Computed values

Formula & Space group & System & Functional & Remark & Result \\
\hline
(101) tetragonal TaRu$_{3}$Si$_{2}$ surface & #123 & 11.1 Å film & optB88-vdW & - & density of states within about 0.2 eV of the Fermi energy 0.544 states/eV per atom \\
(100) tetragonal BaMgAg surface & #139 & 4.7 Å film & r2SCAN+SOC & - & density of states within about 0.2 eV of the Fermi energy 0.711 states/eV per atom \\
(100) orthorhombic Nb$_{5}$Sn surface & #65 & 9.2 Å film & AM05 & - & density of states within about 0.2 eV of the Fermi energy 0.971 states/eV per atom \\
Pt$_{5}$In & - & (010) slab, about 12 Å thick, with Cu for the outermost Pt & GGA-PBEsol & - & density of states within about 0.2 eV of the Fermi energy 0.473 states/eV per atom \\
TiVGe & P4/nmm & (001) surface, 21.0 Å film & BLYP & - & density of states within about 0.2 eV of the Fermi energy 0.892 states/eV per atom; spin polarization around the Fermi energy 21.29 %; maximum atom-resolved spin moment 0.679 Bohr magnetons \\
Hf3ZrPd2 & P4mm & - & SCAN+rVV10 & - & density of states within about 0.2 eV of the Fermi energy 0.623 states/eV per atom \\
tetragonal LaSb (lanthanum antimonide) & #123 & - & optB86b-vdW & doubtful & density of states within about 0.2 eV of the Fermi energy 0.472 states/eV per atom; mean Fermi speed 3.763 10⁵ m/s \\
La$_{3}$Pt$_{2}$Cu$_{4}$ & - & (001) slab, about 8 Å thick ({10-11} on the underlying hexagonal axes), with Ni for the outermost Cu & r²SCAN & - & density of states within about 0.2 eV of the Fermi energy 0.385 states/eV per atom \\
(001) orthorhombic Ti$_{2}$Sn surface & #63 & 8.9 Å film & BEEF-vdW & - & density of states within about 0.2 eV of the Fermi energy 1.528 states/eV per atom \\
SrAu2Ga & P63/mmc & - & r2SCAN+SOC & - & density of states within about 0.2 eV of the Fermi energy 0.428 states/eV per atom \\
(11$\bar{2}$0) hexagonal AuGa surface & #194 & 7.7 Å film & r²SCAN & - & density of states within about 0.2 eV of the Fermi energy 0.327 states/eV per atom \\
(101) tetragonal PdIn$_{4}$ surface & #125 & 4.3 Å film & rMS-RPBEl & - & density of states within about 0.2 eV of the Fermi energy 0.401 states/eV per atom \\